RPBE at r²SCAN's lattice predicts that the Oᵢ–Nᵢ pair in diamond cubic elemental silicon (charge +1, Cs symmetry, local vibrational mode: the 3rd highest of 6) has a harmonic vibrational frequency (64-site supercell, single k-point) of 691 cm^-1. rev-vdW-DF2 gives the band of the scissor of CH2 bonded to C and N (mixed with the antisymmetric deformation of CH3 bonded to N; antisymmetric deformation of CH3 bonded to C; the lower in wavenumber of 2 such; one mode per cell) at the reacting site after the step O-H* + Hf(NEtMe)4 → O-Hf(NEtMe)3* + HNEtMe on amorphous SiO2 with 4.1 OH per nm² (1.5 nm² cell) (remark: such values missed their lab check in r2SCAN+rVV10; one small patch, and a learned potential made the glass; the product may have lower forms) a band position (harmonic approximation) of 1420 cm^-1. rev-vdW-DF2 gives the band of the Si-N stretch of NH2 bonded to Si (mixed with the motion of the slab's own bonds; one mode per cell) at the reacting site after the step N-H* + SiMe3(NMe2) → N-SiMe2(NMe2)* + CH4 on β-Si3N4(0001) with 6.0 NH2 and 6.0 NH per nm² (1.5 nm² cell) (remark: such values missed their lab check in r2SCAN+rVV10; the product may have lower forms) a band position (harmonic approximation) of 833 cm^-1.